1. anatase TiO2 [I41/amd], (110) surface, 6.7 Å film: PBEsol electron affinity 4.30 eV [expt.: TiO2 (anatase, I41/amd): electron affinity = 4.1 eV (conduction band minimum relative to vacuum)]
2. rock-salt NiO: PBE (remark: doubtful) magnetization M 0.77 μB per atom